First-principles data

aqueous [Ru(H2P2O7)(H2O)5]⁺, octahedral, doublet, ligand bound by 1 phosphoryl O, protonated at phosphoryl O ×2; ligand, in any protonation state: pyrophosphate
functional: B3LYP-D4/C-PCM with 12 explicit outer waters
mean bond length from Ru to the ligand's phosphoryl O: 2.018 Å
mean bond length from Ru to water: 2.059 Å
number of hydrogen bonds donated to the outer waters: 9
number of hydrogen bonds accepted from the outer waters: 6